Calculated properties

Crystal, Method, Remark, Result
"AlSb (100)/ZnTe (100), fit 2", HSE06, this method missed its lab check, conduction offset (film less substrate) -0.37 eV
"crystalline NbRu on an amorphous HfO2 substrate, with 7 O/nm² at the interface", r2SCAN, a learned potential made the glass; this method failed its lab check, effective work function 4.461 eV
ThNi2 (10-10) on an InGaP2 (100) [zincblende (110)] substrate, r2SCAN+rVV10, -, shortest distance across 2.21 Å; interface dipole 0.08 eV
hexagonal GaN (11-20) on a Ba2MgWO6 (111) substrate, r2SCAN+rVV10, -, work of separation 1.19 J/m²; shortest distance across 1.93 Å; interface dipole 2.76 eV